We ran PBEsol on ordered Sc₀.₂₅In₀.₅Ga₀.₂₅N (P3m1, trigonal) (at 7.5 GPa) and found that its calculated min. direct gap is 0.982 eV.
When HfZr3O8 (P-4m2) (+1.5% biaxial strain in the (001) plane, other dimensions held) is calculated with PET-OMat-S (machine-learned potential), the strain energy is 8.809 meV atom⁻¹ and the half-trace of the in-plane stress tensor (compression negative) is 7.899 GPa.
Experimentally, NbN (phase not stated) has a formation enthalpy of -237.42 kJ/mol (298 K). When delta′-NbN (P63/mmc) (started as P63/mmc) is calculated with PET-OMAD-S (machine-learned potential), the E_f is -1.3 eV per atom.
When ordered AlP₀.₅As₀.₅ (R3m, rhombohedral) is calculated with LDA, the electron effective mass m* is 0.32 m0.
When LiSnVF₆ (P312, trigonal) is calculated with PBE+U, the cell parameter a is 5.316 Å and the lattice constant c is 5.212 Å.
We ran r2SCAN on SrPbZrSnO6 (Pm) (remark: doubtful: it includes the strain energy of another functional's geometry) and found that its E_f is -2.6 eV per atom.
We ran PBE on Sr₂HfPbO₆ (P4/mmm, tetragonal) (remark: without LO-TO splitting) and found that its highest phonon wavenumber at q = 0 (without LO–TO splitting) is 731 cm⁻¹.
When GeSiO4 (Cmmm) (+3% biaxial strain in the (001) plane, other dimensions held) is calculated with PBEsol, the mean nearest-neighbour distance is 1.839 Å, the minimum distance from O to its nearest neighbors is 1.807 Å and the maximum distance from O to its first-shell neighbors is 2.005 Å.